Computed values

Q: What does transition-state theory on optB88-vdW//r2SCAN+rVV10 give for the reaction [C6H6N]* + GaMe3 → Me* + [C6H6N]GaMe2 (GaMe3 = trimethylgallium) at a full inhibitor layer of aniline (bound by aniline → C6H6N* + ½ H2; 4.5 per nm²) on bare TiN(100) (1.78 nm² cell, gas at 10 Pa) (remark: not checked against measurements; a higher saddle may lie on the way; from a constrained structure, not a true saddle; with estimated vibrations)?
A: The log10 of the rate constant of the reaction from the adsorbed state in s⁻¹ (250 °C) is -13.8.

Task: estimate the transition-state theory on rev-vdW-DF2//r2SCAN+rVV10 result for the reaction O-H* + AlH3(NMe3) → O-AlH2(NMe3)* + H2 (AlH3(NMe3) = trihydrido(trimethylamine)aluminium) at a full inhibitor layer of (dimethylamino)trimethylsilane (bound by SiMe3(NMe2) + H* → SiC3H9* + C2H7N; 0.7 per nm²) on methylated a-SiO2 representing SiOCH, with surface densities of 2.8 nm⁻² for Si-CH3 and 1.4 nm⁻² for OH (1.45 nm² slab cell, gas phase at 10 Pa) (remark: not checked against measurements; one patch of a glass that a learned potential made; the slab may have a lower form; with estimated vibrations).
Answer: log10 of the rate constant of the reaction from the adsorbed state in s⁻¹ (250 °C) -1.1

Q: What does transition-state theory on rev-vdW-DF2//r2SCAN+rVV10 give for the reaction Ge-H* + Si3H8 → Ge-SiH2(SiH3)* + SiH4 on Si0.5Ge0.5(100)-(2×1) with the dangling bond of each dimer atom saturated by one H (1.22 nm² slab cell, gas phase at 10 Pa) (remark: this method missed its lab check on sticking probabilities; one random arrangement of the alloy; with estimated vibrations)?
A: The log10 of the rate constant of the reaction from the adsorbed state in s⁻¹ (250 °C) is -4.9.

Q: What does transition-state theory on optB88-vdW//r2SCAN+rVV10 give for the reaction [C4H9S]* + HfCl4 → Cl* + [C4H9S]HfCl3* at a full inhibitor layer of butanethiol (bound by BuSH → C4H9S* + ½ H2; 5.7 per nm²), less one molecule per cell, on 0.25 ML O(hcp)/Ru(0001) in the (2×2) phase (1.76 nm² slab cell, gas phase at 10 Pa) (remark: not checked against measurements; from a constrained structure, not a true saddle; the reference layer relaxed to a lower form; the top may be a constrained point on the way into the layer; with estimated vibrations)?
A: The log10 of the rate constant of the reaction from the adsorbed state in s⁻¹ (250 °C) is -7.7.

Task: estimate the transition-state theory on HSE06-D3(BJ)//r2SCAN+rVV10 result for the reaction Ge2H6 → Ge2H5* + H* (with the H going to the surface's O) on amorphous HfO2 with 6.7 OH per nm² (1.19 nm² cell, gas at 10 Pa) (remark: r2SCAN+rVV10 missed its lab check on sticking probabilities; one patch of a glass that a learned potential made; other bonds change too; with estimated vibrations).
Answer: log10 of the rate constant of the reaction from the adsorbed state in s⁻¹ (250 °C) 5.2

Q: What does transition-state theory on r2SCAN+rVV10 give for the reaction HfCp(OMe)3 → Hf(C5H5)(OMe)2* + OMe* (HfCp(OMe)3 = (cyclopentadienyl)trimethoxohafnium) at a full inhibitor layer of acetic acid (bound by AcOH → C2H3O2* + ½ H2; 7.4 per nm²), less one molecule per cell, on bare W(110) (1.48 nm² cell, gas at 10 Pa) (remark: not checked against measurements; from a constrained structure, not a true saddle; the inhibitors move aside, over an unknown barrier; with estimated vibrations)?
A: The log10 of the rate constant of the reaction from the adsorbed state in s⁻¹ (250 °C) is -25.3.

Q: What does transition-state theory on rev-vdW-DF2//r2SCAN+rVV10 give for the reaction [C6H6N]* + Ru(EtCp)2 → EtCp* + [C6H6N]Ru(EtCp) (Ru(EtCp)2 = bis(ethylcyclopentadienyl)ruthenium) at a full inhibitor layer of aniline (bound by aniline + OH* → C6H6N* + H2O; 2.7 per nm²) on amorphous MoO3 with 4.1 OH/nm² (model of the native oxide on Mo) (1.46 nm² slab cell, gas phase at 10 Pa) (remark: not checked against measurements; a structure isn't fully relaxed; from a constrained structure, not a true saddle; one patch of a glass that a learned potential made; with estimated vibrations)?
A: The log10 of the rate constant of the reaction from the adsorbed state in s⁻¹ (250 °C) is -8.5.

Task: estimate the transition-state theory on ωB97M-V//r2SCAN+rVV10 result for the reaction O-H* + Ru(EtCp)(NC4H4) → O-Ru(NC4H4)* + EtCpH (Ru(EtCp)(NC4H4) = (ethylcyclopentadienyl)(pyrrolyl)ruthenium) on amorphous Al2O3 film surface with an areal OH density of 7.2/nm² (1.11 nm² slab cell, gas phase at 10 Pa) (remark: r2SCAN+rVV10 missed its lab check on sticking probabilities; a lower path may exist; one patch of a glass that a learned potential made; the slab has a lower form).
Answer: log10 of the rate constant of the reaction from the adsorbed state in s⁻¹ (250 °C) -15.0

Task: estimate the transition-state theory on rev-vdW-DF2//r2SCAN+rVV10 result for the reaction [C4H9S]* + Ru(C6H6)(chd) → [C4H9S]Ru(C6H6)* + chd (Ru(C6H6)(chd) = (benzene)(1,3-cyclohexadiene)ruthenium) at a full inhibitor layer of butanethiol (bound by BuSH → C4H9S* + ½ H2; 6.1 per nm²), less one molecule per cell, on pristine Cu(111) (1.48 nm² slab cell, gas phase at 10 Pa) (remark: not checked against measurements; from a constrained structure, not a true saddle; its electronic state is in doubt; with estimated vibrations).
Answer: log10 of the rate constant of the reaction from the adsorbed state in s⁻¹ (250 °C) -28.6

Task: estimate the transition-state theory on optB88-vdW//r2SCAN+rVV10 result for the reaction Ru(tmm)(CO)3 → Ru(tmm)(CO)2* + CO* (Ru(tmm)(CO)3 = tricarbonyl(trimethylenemethane)ruthenium) at a full inhibitor layer of trimethoxy(propyl)silane (bound by Si(nPr)(OMe)3 → SiC6H15O3* + ½ H2; 1.8 per nm²) on pristine Pt(111) (1.67 nm² slab cell, gas phase at 10 Pa) (remark: not checked against measurements; from a constrained structure, not a true saddle; the inhibitors move aside, over an unknown barrier; the top may be a constrained point on the way into the layer; with estimated vibrations).
Answer: log10 of the rate constant of the reaction from the adsorbed state in s⁻¹ (250 °C) 10.5 and log10 of the reverse rate constant in s⁻¹ (250 °C) 11.6

Q: What does transition-state theory on optB88-vdW//r2SCAN+rVV10 give for the reaction O-[C3H9Si]* + Hf(NMe2)4 → O-Hf(NMe2)3* + [C3H9Si]NMe2 (Hf(NMe2)4 = tetrakis(dimethylamido)hafnium) at a full inhibitor layer of (dimethylamino)trimethylsilane (bound by SiMe3(NMe2) + H* → SiC3H9* + C2H7N; 2.8 per nm²), less one molecule per cell, on ZnO(0001) (wurtzite, hydroxylated, bridging OH 5.6/nm²) (1.44 nm² slab cell, gas phase at 10 Pa) (remark: not checked against measurements; an unconfirmed saddle; the polar slab has an unscreened field; with estimated vibrations)?
A: The log10 of the rate constant of the reaction from the adsorbed state in s⁻¹ (250 °C) is -1.6.

Q: What does transition-state theory on rev-vdW-DF2//r2SCAN+rVV10 give for the reaction N-[C6H12BO2]* + Ru(EtCp)2 → N-Ru(EtCp)* + [C6H12BO2]EtCp (Ru(EtCp)2 = bis(ethylcyclopentadienyl)ruthenium) at a full inhibitor layer of pinacolborane (bound by HBpin + H* → BC6H12O2* + H2; 1.7 per nm²) on a-Si3N4 with 4.3 NH2/nm² and 4.3 NH/nm² (1.16 nm² slab cell, gas phase at 10 Pa) (remark: not checked against measurements; from a constrained structure, not a true saddle; its edge-sharing tetrahedra may be unusually reactive; one patch of a glass that a learned potential made; the slab has a lower form; with estimated vibrations)?
A: The log10 of the rate constant of the reaction from the adsorbed state in s⁻¹ (250 °C) is -45.9.

Task: estimate the transition-state theory on rev-vdW-DF2//r2SCAN+rVV10 result for the reaction [C4H9S]* + Ta(NtBu)(NMe2)3 → NMe2* + [C4H9S]Ta(NtBu)(NMe2)2 (Ta(NtBu)(NMe2)3 = (tert-butylimido)tris(dimethylamido)tantalum) at a full inhibitor layer of butanethiol (bound by BuSH → C4H9S* + ½ H2; 5.9 per nm²) on pristine Mo(110) (1.54 nm² slab cell, gas phase at 10 Pa) (remark: not checked against measurements; a surface atom is drawn up, over an unknown barrier; an inhibitor lifts off the surface, over an unknown barrier; from a constrained structure, not a true saddle; with estimated vibrations).
Answer: log10 of the rate constant of the reaction from the adsorbed state in s⁻¹ (250 °C) -74.7